Computed values

Nb2VO4 (Pnnm), gap: HSE06, wavelength: 292, period: 80, width: 24, height: 120 by r2SCAN+U with the gap of HSE06, with independent particles => film n at 292 nm 2.93, 292 nm k value of the film 1.77